## As1 Ga1, Si–Zn defect pair (Si_As–Zn_Ga), charge -1, spin 1/2, about C3v symmetry, nucleus: As with 4 Ga at 2.45 to 2.46 Å, 8.05 Å from the atom with the most spin, mean of 3 alike
PBEsol on HSE06 geometries results
remark: the isotropic part lacks core polarization; in a test radical the isotropic part was over 25% off the all-electron value
Fermi contact hyperfine constant of ⁷⁵As: 7.97 MHz
⁷⁵As anisotropic hyperfine constant b (A∥ = a + 2b): 5.31 MHz